Within DFT (r2SCAN), Y2IrCuC in P4/mmm is found to have a volumetric mass density of 7.888 g/cm³, an average nearest-neighbor distance of 2.381 angstrom, a lattice parameter along the a axis of 4.955 angstrom, a c of 3.820 angstrom and a ⟨d_NN⟩ (Cu site, 22-fold coordination) of 3.573 angstrom. InGa2Se2 in R3m was studied in DFT-PBEsol, where its volumetric mass density equals 6.167 g/cm³, its average nearest-neighbor distance equals 2.733 angstrom, its lattice parameter along the a axis equals 3.898 angstrom, its c equals 25.30 angstrom and its ⟨d_NN⟩ (Se site, 6-fold coordination) equals 2.780 angstrom.